DFT results

With r2SCAN meta-GGA, we obtain for H$_{9}$KReSr (Pnma) an imaginary part of the dielectric constant due to interband transitions at 3 eV of 1.5 and an imaginary part of the dielectric constant due to interband transitions at 5 eV of 0.31.
With r2SCAN meta-GGA, we obtain for InMg$_{2}$Zn (P4/mmm) an elastic shear modulus of 22.7 GPa, an E of 59.3 GPa, a Poisson ratio of 0.31, a mass density of 4.74 g cm⁻³, an incompressibility K of 51.5 GPa and a universal elastic anisotropy (A$_{U}$) of 0.12.
With r2SCAN + SOC, we obtain for PS$_{5}$TlZr (P$\bar{1}$) a hole-band spin splitting of 0.00 meV, an α (VB spin splitting) of 0.00 eV Å, a spin splitting of the conduction band of 0.00 meV and a conduction-band spin-splitting coefficient α of 0.00 eV Å.
With r2SCAN meta-GGA, we obtain for Ge$_{4}$IrLa$_{2}$Pd$_{3}$ (P$\bar{4}$m2) an elastic shear modulus of 34.3 GPa, an E of 94.2 GPa, a Poisson ratio of 0.37, a mass density of 9.32 g cm⁻³, an incompressibility K of 123 GPa and a universal elastic anisotropy (A$_{U}$) of 2.5.